DFT results

MoSe4Ta, 2D form, -2% uniaxial strain in its plane, at right angles to a shortest lattice vector by DFT (LDA) => density of states N(E) averaged over approximately EF ± 0.2 eV 0.652 states/eV per atom, strain energy per atom 4.240 meV/atom, in-plane uniaxial stress (+ tensile, − compressive) -2.031 N/m
cubic O6RuSn2Ta (Fm-3m) by DFT-r2SCAN => density of states N(E) averaged over approximately EF ± 0.2 eV 0.279 states/eV per atom, spin polarisation of the electronic states near the Fermi level -99.50 %, maximum spin magnetic moment on a single atom 0.802 μB
rhombohedral Al2B6Co (R-3m) by DFT (LDA) (remark: not the ground state) => density of states N(E) averaged over approximately EF ± 0.2 eV 0.450 states/eV per atom, spin polarisation of the electronic states near the Fermi level -51.82 %, maximum spin magnetic moment on a single atom 1.171 μB
AuSbPF (P3m1) by PBEsol+D3(BJ) => density of states N(E) averaged over approximately EF ± 0.2 eV 0.532 states/eV per atom, mean Fermi speed 4.966 10⁵ m/s
rhombohedral MgPd (R-3m) by DFT-r2SCAN => density of states N(E) averaged over approximately EF ± 0.2 eV 0.349 states/eV per atom, energy relative to the CsCl-type phase 222.3 meV/atom
CuAl2CGe (P3m1) by DFT-PBE => density of states N(E) averaged over approximately EF ± 0.2 eV 0.253 states/eV per atom
rhombohedral Al5CoNi (R3m) by DFT-PBEsol => density of states N(E) averaged over approximately EF ± 0.2 eV 0.455 states/eV per atom, spin polarisation of the electronic states near the Fermi level -9.32 %, maximum spin magnetic moment on a single atom 0.603 μB
monoclinic Ni3PdSi4 (Pm) by DFT-r2SCAN => density of states N(E) averaged over approximately EF ± 0.2 eV 0.271 states/eV per atom
β-Hf by PBE+SOC => density of states N(E) averaged over approximately EF ± 0.2 eV 1.959 states/eV per atom
GePb3 (P-4m2), at 2 GPa by DFT-PBE => density of states N(E) averaged over approximately EF ± 0.2 eV 0.278 states/eV per atom
LiAgMgTe2 (C2/m) by DFT-PBE => density of states N(E) averaged over approximately EF ± 0.2 eV 0.290 states/eV per atom
hexagonal CrMoN2 (P63/mmc), +2.4% biaxial strain in the (0001) plane by DFT-PBE => density of states N(E) averaged over approximately EF ± 0.2 eV 0.682 states/eV per atom, strain energy per atom 21.70 meV/atom, average in-plane stress (tensile positive) 14.59 GPa